crystal & space group & theory & reflection dip wavelength λ_dip [nm] & R_min at the reflectivity dip [%] \\
\hline
AuGaOSc4 & Cmcm & r2SCAN & 440 & 45 \\